Simulation summary

Se_i (within the layer) in free-standing single-layer InSe by hybrid DFT (HSE06) (remark: such sites, shapes and spins missed their lab check) → total spin moment, charge state +2 0.0 Bohr magnetons, total spin moment, charge state +1 1 Bohr magnetons, total spin moment, charge state 0 0.0 Bohr magnetons
O dangling bond (single Si back-bond) near SiO<sub>2</sub> on Si(001), model no. 3, depth in a-SiO<sub>2</sub> = 5.4 Å, relative to interface 1 by hybrid DFT (HSE06) (remark: one site in one model) → total spin magnetization in charge state -1 0.00 Bohr magnetons, shortest bond length of the O atom, to Si, charge state -1 1.532 Å, IAO charge of the O atom, charge state -1 -1.06 e
interstitial H near the interface of SiO<sub>2</sub> with the polar 4H-SiC faces, (0001) and (000-1), 1.6 Å into the amorphous SiO2 from interface 1, the Si face, (0001), of 4H-SiC against SiO2, bonded to 1 O at charge +1, bonded to 1 Si at charge -1 by hybrid DFT (HSE06) (remark: one site in one model; its depth differs with its charge) → total spin magnetization in charge state -1 0.00 Bohr magnetons, shortest bond length of the H atom, to Si, charge state -1 1.491 Å, IAO charge of the H atom, charge state -1 -0.27 e
near-interfacial V_O defect containing 2 added H atoms, a-SiO<sub>2</sub> on a-InGaZnO<sub>4</sub>, depth in a-InGaZnO<sub>4</sub> = 0.7 Å, relative to interface 2 by hybrid DFT (HSE06) (remark: one site in one model; the passivant doesn't stay bonded at the defect; its depth differs with its charge) → total spin magnetization in charge state +4 0.00 Bohr magnetons
single Ar atom on a freestanding h-BN monolayer with one B vacancy, in the physisorbed state by HSE06-D3(BJ) on r2SCAN+rVV10 geometries → net spin magnetisation 1 Bohr magnetons, size of the largest atomic moment that opposes the main one (in its PAW sphere) 0.58 μB, size of the largest atomic moment (in its PAW sphere) 0.62 μB, computed Γ-point band gap (71-atom sheet supercell) 2.20 eV
Hf on W's site beside an adatom of H in free-standing monolayer 2H-WSe2 by hybrid DFT (HSE06) (remark: the same atoms are lower as another defect; such sites, shapes and spins missed their lab check) → total spin moment, charge state +1 0.0 Bohr magnetons, d<sub>NN</sub>(Hf–H), q = +1 2.03 Å, q<sub>Bader</sub>(Hf), charge state +1 1.83 e, d<sub>NN</sub>(H–Se), q = +1 1.59 Å, q<sub>Bader</sub>(H), charge state +1 -0.10 e, total spin moment, charge state 0 1 Bohr magnetons
SiO<sub>2</sub>/Si<sub>0.5</sub>Ge<sub>0.5</sub>(001) strained to Si, Si dangling bond (backed by two Si and one Ge, a model of the Pb1 centre) near the interface, d<sub>int</sub> = 1.0 Å (in Si<sub>0.5</sub>Ge<sub>0.5</sub>, from interface #1) by hybrid DFT (HSE06) (remark: one site in one model) → total spin magnetization in charge state -1 0.00 Bohr magnetons, d<sub>min</sub> of the Si atom (bond to Si, q = -1) 2.331 Å, IAO charge of the Si atom, charge state -1 -0.36 e
vacant Si site near the interface between a pseudomorphic Si<sub>0.75</sub>Ge<sub>0.25</sub> layer and its Si(001) substrate, 3.4 Å from interface 1 into the Si, bonded to 4 Si atoms by hybrid DFT (HSE06) (remark: one site in one model) → total spin magnetization in charge state +1 1 Bohr magnetons, shortest Si···Si separation across the vacancy, charge state +1 3.62 Å, Hirshfeld spin moment of the Si atom carrying the most spin, charge state +1 0.46 Bohr magnetons
Al_Mo defect in a free-standing 2H-MoS<sub>2</sub> monolayer by hybrid DFT (HSE06) (remark: such sites, shapes and spins missed their lab check) → total spin moment, charge state -2 1 Bohr magnetons, d<sub>NN</sub>(Al–S), q = -2 2.35 Å, q<sub>Bader</sub>(Al), charge state -2 2.38 e
O vacancy near the interface of Hf<sub>0.5</sub>Zr<sub>0.5</sub>O<sub>2</sub>/SiO<sub>2</sub> on Si(001), 0.1 Å into the amorphous Hf0.5Zr0.5O2 from interface 3, the second interface of SiO2 with Hf0.5Zr0.5O2, at a site bonded to 1 Si + 1 Zr by hybrid DFT (HSE06) (remark: one site in one model) → total spin magnetization in charge state 0 0.00 Bohr magnetons, d<sub>min</sub>(Si-Zr) across the vacancy, q = 0 3.26 Å
near-interfacial V_O in an amorphous ZrO<sub>2</sub>/SiO<sub>2</sub> bilayer, both layers amorphous, 5.6 Å from interface 1 in a-ZrO<sub>2</sub>, coordinated by 3 Zr by hybrid DFT (HSE06) (remark: one site in one model) → total spin magnetization in charge state 0 0.00 Bohr magnetons, shortest Zr···Zr separation across the vacancy, charge state 0 2.99 Å
oxygen vacancy with incorporated sulfur near the interface between amorphous Al<sub>2</sub>O<sub>3</sub> and the amorphous InGaZnO<sub>4</sub> beneath it, depth in a-InGaZnO<sub>4</sub> = 0.2 Å, relative to interface 1 by hybrid DFT (HSE06) (remark: one site in one model) → total spin magnetization in charge state +4 0.00 Bohr magnetons, shortest bond length of the S atom, to O, charge state +4 1.56 Å, IAO charge of the S atom, charge state +4 1.00 e
near-interfacial V_O defect containing 2 added F atoms, a-HfO<sub>2</sub> on a-InGaZn<sub>4</sub>O<sub>7</sub>, depth in a-HfO<sub>2</sub> = 1.8 Å, relative to interface 1 by hybrid DFT (HSE06) (remark: one site in one model) → total spin magnetization in charge state 0 0.00 Bohr magnetons
one Cl atom on free-standing graphene with a single C vacancy, at the transition state for passing through by rev-vdW-DF2 on r2SCAN+rVV10 geometries → net spin magnetisation 1 Bohr magnetons
O vacancy near the interface of m-HfO<sub>2</sub>(001) on a-SiO<sub>2</sub>, at a depth of 0.6 Å in amorphous SiO<sub>2</sub> from interface 1, with 1 Hf and 1 Si nearest neighbors by hybrid DFT (HSE06) (remark: one site in one model) → total spin magnetization in charge state 0 0.00 Bohr magnetons, d<sub>min</sub>(Si-Hf) across the vacancy, q = 0 2.82 Å
vacant O site with 2 N occupying 2 adjacent O sites, near the amorphous HfO<sub>2</sub>/amorphous In<sub>2</sub>O<sub>3</sub> interface, depth in a-In<sub>2</sub>O<sub>3</sub> = 0.6 Å, relative to interface 1 by hybrid DFT (HSE06) (remark: one site in one model) → total spin magnetization in charge state +1 1 Bohr magnetons, Hirshfeld spin moment of the N atom carrying the most spin, charge state +1 0.85 Bohr magnetons
Si-rich a-SiN:H (13% H) containing one added In atom, charge: +1, configurational average over supercells by DFT (r2SCAN) (remark: the glass is a bond-switching model; an electronic state is unsure) → total magnetic moment at the transition state of migration 0 Bohr magnetons, nearest-neighbor distance of In at the transition state of migration 2.18 Å, strain energy of the amorphous host at the migration saddle point 1.80 eV
near-interfacial V_O in an amorphous Al<sub>2</sub>O<sub>3</sub>/In<sub>3</sub>GaZn<sub>2</sub>O<sub>8</sub> bilayer, both layers amorphous, 1.2 Å from interface 1 in a-Al<sub>2</sub>O<sub>3</sub>, coordinated by 3 Al by hybrid DFT (HSE06) (remark: one site in one model) → total spin magnetization in charge state +1 1 Bohr magnetons, shortest Al···Al separation across the vacancy, charge state +1 3.07 Å, Hirshfeld spin moment of the Al atom carrying the most spin, charge state +1 0.29 Bohr magnetons
germanium dangling bond with three germanium neighbors after chlorine addition, close to the interface of HfO<sub>2</sub> with Ge(001), 0.6 Å from the bottom HfO<sub>2</sub>/Ge(001) interface (interface 2), on the Ge side by hybrid DFT (HSE06) (remark: one site in one model; the passivant also bonds to other atoms) → total spin magnetization in charge state 0 0.00 Bohr magnetons, shortest bond length of the Cl atom, to Ge, charge state 0 2.216 Å, IAO charge of the Cl atom, charge state 0 -0.22 e
a Si vacancy near the interface of HfO2 on Si(001), 1.7 Å into the Si from interface 1, the upper (001) face of Si against HfO2, at a site bonded to 4 Si by hybrid DFT (HSE06) (remark: one site in one model; the carrier is trapped on other atoms nearby) → total spin magnetization in charge state -2 0.00 Bohr magnetons, shortest Si···Si separation across the vacancy, charge state -2 2.49 Å
adsorbed Ti atom on suspended single-layer penta-PdSe<sub>2</sub> by hybrid DFT (HSE06) (remark: the spin is unsure; such sites, shapes and spins missed their lab check) → total spin moment, charge state 0 0.0 Bohr magnetons
isolated N atom on a suspended pristine bilayer of hexagonal SiO<sub>2</sub>, at its deepest site by HSE06-D3(BJ) on r2SCAN+rVV10 geometries (remark: a lower state that displaces an atom of the sheet isn't counted) → net spin magnetisation 3 Bohr magnetons, computed Γ-point band gap (84-atom sheet supercell) 5.13 eV
F_Se defect in a free-standing 2H-MoSe<sub>2</sub> monolayer by hybrid DFT (HSE06) (remark: such sites, shapes and spins missed their lab check) → total spin moment, charge state +1 0.0 Bohr magnetons, d<sub>NN</sub>(F–Mo), q = +1 2.20 Å, q<sub>Bader</sub>(F), charge state +1 -0.74 e, total spin moment, charge state 0 1 Bohr magnetons, d<sub>NN</sub>(F–Mo), q = 0 2.14 Å, q<sub>Bader</sub>(F), charge state 0 -0.75 e
Fe_W defect in a free-standing 2H-WS<sub>2</sub> monolayer by hybrid DFT (HSE06) (remark: may be a broken-symmetry spin state; such sites, shapes and spins missed their lab check) → total spin moment, charge state +1 1 Bohr magnetons, total spin moment, charge state 0 2 Bohr magnetons
near-interfacial V_O in an amorphous Al<sub>2</sub>O<sub>3</sub>/InGa<sub>3</sub>Zn<sub>2</sub>O<sub>8</sub> bilayer, both layers amorphous, 3.1 Å from interface 2 in a-Al<sub>2</sub>O<sub>3</sub>, coordinated by 3 Al by hybrid DFT (HSE06) (remark: one site in one model) → total spin magnetization in charge state +1 1 Bohr magnetons, shortest Al···Al separation across the vacancy, charge state +1 2.87 Å, Hirshfeld spin moment of the Al atom carrying the most spin, charge state +1 0.34 Bohr magnetons
a vacancy of S in free-standing monolayer SnS (puckered) by hybrid DFT (HSE06) (remark: such sites, shapes and spins missed their lab check) → total spin moment, charge state +2 0.0 Bohr magnetons, total spin moment, charge state +1 1 Bohr magnetons, total spin moment, charge state 0 0.0 Bohr magnetons, total spin moment, charge state -1 1 Bohr magnetons, total spin moment, charge state -2 0.0 Bohr magnetons
V_O + 2F near the interface of a-Al<sub>2</sub>O<sub>3</sub> on bixbyite In<sub>2</sub>O<sub>3</sub>(001), depth in a-Al<sub>2</sub>O<sub>3</sub> = 0.1 Å, relative to interface 1 by hybrid DFT (HSE06) (remark: one site in one model) → total spin magnetization in charge state 0 0.00 Bohr magnetons
one O2 molecule on free-standing pristine graphene, in the physisorbed state by HSE06-D3(BJ) on r2SCAN+rVV10 geometries → net spin magnetisation 2 Bohr magnetons
silicon dangling bond backed by two Si and one Ge near the interface of HfO<sub>2</sub>/SiO<sub>2</sub> on Si<sub>0.75</sub>Ge<sub>0.25</sub>(001) biaxially strained to Si, 0.5 Å into Si<sub>0.75</sub>Ge<sub>0.25</sub> from interface 1 (top (001) face of Si<sub>0.75</sub>Ge<sub>0.25</sub>, in contact with SiO<sub>2</sub>) by hybrid DFT (HSE06) (remark: one site in one model) → total spin magnetization in charge state -1 0.00 Bohr magnetons, d<sub>min</sub> of the Si atom (bond to Si, q = -1) 2.394 Å, IAO charge of the Si atom, charge state -1 -0.27 e
Sb_S in free-standing monolayer 1T-HfS<sub>2</sub> by hybrid DFT (HSE06) (remark: such sites, shapes and spins missed their lab check) → total spin moment, charge state +2 1 Bohr magnetons, d<sub>NN</sub>(Sb–S), q = +2 2.54 Å, q<sub>Bader</sub>(Sb), charge state +2 0.17 e, total spin moment, charge state +1 2 Bohr magnetons, d<sub>NN</sub>(Sb–Hf), q = +1 3.16 Å, q<sub>Bader</sub>(Sb), charge state +1 -0.30 e
silicon dangling bond with three silicon neighbors after hydrogen addition, close to the interface of Si<sub>2</sub>N<sub>2</sub>O with Si(001), 1.0 Å on the silicon side of interface no. 2 by hybrid DFT (HSE06) (remark: one site in one model) → total spin magnetization in charge state 0 0.00 Bohr magnetons
single H atom on a freestanding 1H-WS<sub>2</sub> monolayer with one S vacancy in the top surface, where it lands from above by RPBE-D3(0) on r2SCAN+rVV10 geometries → net spin magnetisation 1 Bohr magnetons